{"formula": "unsupported 6-cation-layer (001) slab cleaved from ferroelectric o-HfO2 (Pca21)", "case": "polar axis c, 1×2 cell, with 2 × (OH⁻ added on the positive face and H⁺ added on the negative face), doped with 2 N for O and 1 O vacancy per 52 Å² cell, dopants in the outermost cation layer at the polarization's negative face", "xc": "r2SCAN+rVV10", "remark": "not checked against measurements; sensitive to the arrangement of H", "change on doping in the vacuum-level step (polarization's positive face minus polarization's negative face) [eV]": -1.19}
{"formula": "amorphous indium-zinc oxide (1:2 In:Zn)", "case": "In atom (bonded to 5 O; 2.75 Å from the defect) at interstitial H (charge +1; as a hydroxyl; nearest metals Zn at 2.3 Å, Zn at 2.5 Å, In at 2.7 Å, In at 2.7 Å and In at 2.7 Å)", "xc": "HSE06 on r2SCAN geometries", "remark": "such values missed their lab check, which had only other elements; a learned potential made the glass; the sign means little, as η is near 1", "quadrupole coupling C_Q of ¹¹⁵In [MHz]": -175}
{"formula": "O interstitial near the m-HfO2(001)/a-SiO2 interface", "case": "2.2 Å into the monoclinic HfO2 from interface 1, bonded to 2 Hf + 1 O at charge +2, bonded to 2 Hf + 1 Si at charge -2", "xc": "HISS", "remark": "one site in one model; a metastable level in HSE06; the defect moves or rebonds away from this site; not converged with the cell's size; its depth differs with its charge; the same calculation in HSE06 missed its lab check", "transition level above valence band of monoclinic HfO2 (0/-1) [eV]": 3.07, "transition level above valence band of monoclinic HfO2 (-1/-2) [eV]": 2.09}
{"formula": "InP (indium phosphide)", "case": "palladium at the indium position, in its lowest form at each charge", "xc": "DD-r2SCAN", "remark": "the spin is unsure", "relaxation volume (charge 0) [Å³]": -12.0, "slope of the formation energy with tensile biaxial strain in the (001) plane (charge 0) [meV/%]": 48, "slope of the formation energy with tensile strain under uniaxial stress along [110] (charge 0) [meV/%]": 24}
{"formula": "P vacancy with added H near the interface of Al2O3 on In-terminated InP(001)", "case": "2.0 Å into the InP from interface 1, the upper cation-terminated (001) face of InP against Al2O3", "xc": "TASK", "remark": "one site in one model; the passivant doesn't stay bonded at the defect; includes a wider rearrangement of the stack; its depth differs with its charge; the same calculation in HSE06 missed its lab check", "transition level above valence band of InP (+2/0) [eV]": 0.47}
{"formula": "amorphous gallium-zinc oxide (1:2 Ga:Zn)", "case": "Zn atom (bonded to 4 O; 3.81 Å from the defect) at an O vacancy holding one H (charge +1; as H on metal; the missing O was bonded to 4 Zn; nearest metals Zn at 1.7 Å, Zn at 2.0 Å, Zn at 2.2 Å, Zn at 2.7 Å and Zn at 3.2 Å)", "xc": "DFT-r2SCAN", "remark": "not checked against measurements; a learned potential made the glass; without the cell's charged background, about 0.2 eV higher per unit of positive charge; with the core hole its sign may differ", "initial-state Zn 1s binding-energy shift (relative to its element's mean in the defect-free film) [eV]": 0.05, "initial-state Zn 1s binding-energy shift (relative to the same atom without the defect) [eV]": 0.04}
{"formula": "H-decorated V_N near the interface between Si3N4 and the polar Al0.25Ga0.75N surfaces", "case": "1.2 Å into the amorphous Si3N4 from interface 1, the metal face, (0001), of Al0.25Ga0.75N against Si3N4", "xc": "DFT-r2SCAN", "remark": "one site in one model; a metastable level in HSE06; the same calculation in HSE06 missed its lab check", "transition level above valence band of Al0.25Ga0.75N (+1/0) [eV]": 1.54}
{"formula": "Ta-site Be in amorphous Ru37Ta37N26", "case": "mean over sites", "xc": "DFT-r2SCAN", "remark": "not checked against measurements; a learned potential made the glass; some hops differ from the host atom's; only 1 site gave a value; sites were chosen for an easy hop of the host's atom", "activation energy of the vacancy hop relative to Ta's own (barrier difference less binding) [eV]": -1.75}
{"formula": "tetragonal NbAl3 (niobium trialuminide)", "sg": "I4/mmm, no. 139", "case": "D022 structure, in shear on (110) along [1-11], other stresses relaxed", "xc": "DFT-r2SCAN", "strain normal to the plane (at 21% shear strain) [%]": 0.3, "strain normal to the plane (at 23.3% shear strain) [%]": 0.3, "strain normal to the plane (at 24.5% shear strain) [%]": 0.2, "strain normal to the plane (at 26.2% shear strain) [%]": 0.0, "strain normal to the plane (at 28% shear strain) [%]": -0.4}
{"formula": "α-cristobalite SiO2(101) with single silanols (one OH per surface Si) at 4.9 per nm²", "case": "reaction O-Ta(NMe2)4* + O3 → O-Ta(NMe2)3(NMeCH2-OOOH)* (oxidant's insertion; following O-H* + Ta(NMe2)5 → O-Ta(NMe2)4* + HNMe2; the grafted Ta is bonded to one O of the surface), 1.63 nm² cell", "xc": "ωB97M-V//r2SCAN+rVV10", "remark": "not checked against measurements; a higher saddle may lie on the way; a spin crossing wasn't calculated; an electron probably moves on adsorption; one determinant describes ozone poorly; the surface has already gained unpaired spins", "activation barrier (from the adsorbed state) [eV]": 0.69}
{"formula": "H adatom on Ir(111) precovered with 3.7 N atoms per nm²", "case": "1.61 nm² cell", "xc": "optB88-vdW//rev-vdW-DF2", "remark": "the same calculation in rev-vdW-DF2 missed its lab check on clean surfaces", "formation energy (against H2(g)) [eV]": -0.44}
{"formula": "dissociation of adsorbed HCOOH into adsorbed HCO and OH on Rh(111) with 1.9 cyclopentadienyl (Cp) per nm² already adsorbed", "case": "1.57 nm² cell", "xc": "RPBE//rev-vdW-DF2", "reverse activation barrier from the separately adsorbed products [eV]": 0.49}
{"formula": "gaseous SiH3(OCH2CF3)", "case": "name: (2,2,2-trifluoroethoxy)silane", "xc": "G0W0@ωB97X-D3(BJ)//ωB97X-D3(BJ)", "binding energy of occupied level 7 (counted from the highest, with levels of like energy grouped) [eV]": 16.5, "binding energy of occupied level 8 (counted from the highest, with levels of like energy grouped) [eV]": 16.9, "binding energy of occupied level 9 (counted from the highest, with levels of like energy grouped) [eV]": 17.2, "binding energy of occupied level 10 (counted from the highest, with levels of like energy grouped) [eV]": 18.6, "binding energy of occupied level 11 (counted from the highest, with levels of like energy grouped) [eV]": 19.9}
{"formula": "nitrided SiO2/4H-SiC (polar faces)", "case": "Si atom (bonded to 3 O at 1.63 to 1.64 Å and 1 Si at 2.56 Å; 1.4 Å from the defect's centre; 4.1 Å into the amorphous SiO2 from the interface at the C face (000-1) of 4H-SiC) at an O vacancy (charge 0; 5.4 Å into the amorphous SiO2 from the interface at the C face (000-1) of 4H-SiC) in a stack", "xc": "HSE06 ΔSCF", "remark": "atoms' shifts narrowly missed their lab check; one small model of the interface; the frozen core made Si's shifts 12% too large in test molecules", "core-level Si 2p binding-energy shift (relative to the same atom without the defect) [eV]": -0.56}
{"formula": "CuCl(110)", "case": "ligand transfer Cl* + Sn(acac)2 → acac* + SnCl(acac), which hands acac to a top Cu atom (originally bonded to 3 Cl), 1.60 nm² cell", "xc": "rev-vdW-DF2//r2SCAN+rVV10", "remark": "not checked against measurements; the whole slab distorted, so it may not be the real surface", "adsorption energy before reaction (negative if bound) [eV]": -1.01, "reaction energy (from the separated reactants to the adsorbed products, before desorption) [eV]": -0.35, "reaction energy (from the separated reactants to the separated products, in the surface's lowest form found) [eV]": 0.24}
{"formula": "AlN (aluminum nitride)", "case": "hafnium at the aluminum position neighboring a nitrogen interstitial, charge 0, atom: Hf with 6 N at 2.03 to 2.86 Å, part of the defect", "xc": "DFT-r2SCAN", "Bader charge of Hf (ground state) [e]": 2.24}
{"formula": "reaction TiCpCl3* → Ti(cyclo[CCHCHCHCH])Cl3* + H* on Al-terminated Al3Ti(110) precovered with 7.1 CH3 per nm²", "case": "1.4 nm² cell", "xc": "r2SCAN+rVV10//rev-vdW-DF2", "remark": "the same calculation in rev-vdW-DF2 missed its lab check on clean surfaces' barriers; the layer has a lower arrangement that the search missed; the search may have missed a lower arrangement of the layer; the layer is metastable; it binds differently on the clean surface", "energy of the transition state less that on the clean surface, both relative to the gas [eV]": 1.72}
{"formula": "amorphous In-Ga-Zn-O (In:Ga:Zn = 1:2:1)", "case": "Zn atom (bonded to 4 O; 3.73 Å from the defect) at an O vacancy (charge 0; the missing O was bonded to 1 In and 2 Ga; nearest metals Ga at 1.5 Å, Ga at 1.8 Å, In at 2.9 Å, In at 2.9 Å and Zn at 3.2 Å)", "xc": "HSE06 on r2SCAN geometries", "remark": "such values missed their lab check; a learned potential made the glass", "quadrupole coupling C_Q of ⁶⁷Zn [MHz]": 25.7}
{"formula": "otherwise clean Si0.5Ge0.5(001)-2×1", "case": "reaction Cl* + H* → HCl(g) (recombinative desorption) at the two atoms of one dimer (Si-Cl and Si-H), 2.46 nm² cell", "xc": "transition-state theory on HSE06-D3(BJ)//r2SCAN+rVV10", "remark": "r2SCAN+rVV10 missed its lab check on barriers; a lower path may exist; one random arrangement of the alloy; the saddle may be that of another motion", "log10 of the rate constant of crossing the barrier in s⁻¹ (400 °C)": -5.8, "log10 of the rate constant of crossing the barrier in s⁻¹ (600 °C)": -1.0, "log10 of the rate constant of crossing the barrier in s⁻¹ (800 °C)": 2.0, "log10 of the rate constant of crossing the barrier in s⁻¹ (1000 °C)": 4.1}
{"formula": "SiH3SiH2_ad → SiH3_ad + SiH2_ad on NiSi(010) (Ni/Si-term., b < a < c)", "xc": "r2SCAN+rVV10//rev-vdW-DF2", "remark": "not checked against measurements; a pose with a barely broken bond is lower", "reaction energy (each species adsorbed separately) [eV]": -0.46}
{"formula": "tetragonal ZrSiO4 (zirconium silicate)", "sg": "I41/amd, no. 141", "case": "silicon monovacancy, net spin 2 μB at charge 0 and 1 μB at charge -1", "xc": "DFT-r2SCAN", "remark": "the same atoms are lower as another defect; this method missed its lab check", "transition level above valence band (0/-1) [eV]": 1.48, "transition level below conduction band (0/-1) [eV]": 3.76}
{"formula": "cubic Cu (copper)", "sg": "Fm-3m, no. 225", "case": "Cu interstitial at the (1/2)⟨110⟩ dislocation of 60° character, Burgers vector 1/2⟨110⟩, line along ⟨110⟩, glide plane (111), one defect per 7.6 Å of line", "xc": "DFT-PBEsol", "remark": "the same calculation in r2SCAN missed its lab check; may not be converged with the cell's size", "binding energy to the dislocation (positive if they attract) [eV]": 1.96}
{"formula": "hexagonal boron nitride", "case": "carbon at the nitrogen position neighboring silicon at the boron position, at the measured lattice, charge +1, spin 1/2, about Cs symmetry, nucleus: B with 3 N at 1.44 to 1.46 Å, 2.79 Å from the atom with the most spin", "xc": "DFT-HSE06", "remark": "in a test radical the isotropic part was over 25% off the all-electron value", "isotropic ¹¹B hyperfine coupling a [MHz]": -1.65, "axial ¹¹B hyperfine coupling b (A∥ = a + 2b) [MHz]": 0.58}
{"formula": "HfZrO4", "sg": "Pc", "case": "La on Hf's site next to W on Hf's site, polar orthorhombic phase, Hf and Zr in alternate (001) planes, charge -2, spin 3/2, about C1 symmetry, nucleus: Zr with 7 O at 2.08 to 2.22 Å, 3.43 Å from the atom with the most spin", "xc": "DFT-HSE06", "remark": "not checked against measurements; the sign means little, as η is near 1", "quadrupole coupling eQVzz/h of ⁹¹Zr [MHz]": -18.8, "field-gradient asymmetry η": 0.90}